{"compound": "rhombohedral BaRh2Zn", "space_group": "R3m", "method": "PBEsol", "enthalpy of formation [eV atom⁻¹]": -0.2}
{"compound": "rhombohedral Nb4W3", "space_group": "R-3m", "system": "(0001) face, d_slab = 19.4 Å", "method": "HISS+SOC", "remark": "doubtful", "average DOS within approximately ±0.2 eV of the Fermi level [states/eV per atom]": 0.628}
{"compound": "hexagonal TiCo3", "space_group": "P63/mmc", "system": "(0001) face, d_slab = 10.3 Å", "method": "PBEsol", "calculated band gap [eV]": 0.0}
{"compound": "tetragonal SrCa2ZnN", "space_group": "P4/mmm", "method": "HSE06", "average DOS within approximately ±0.4 eV of the Fermi level [states/eV per atom]": 0.530}